DFT results

With HSE06-D3(BJ) on r2SCAN+rVV10 geometries, we obtain for AbA AbA-stacked MoSSe bilayer with the lower layer ordered Se-Mo-S and the upper layer S-Mo-Se, from the bottom (P⊥ = 8 GPa, sites bottom → top, anions uppercase) (remark: not checked against measurements; sensitive to the layer spacing, which this method didn't relax) a ΔH relative to AbA BcB of 410.78 meV per unit cell.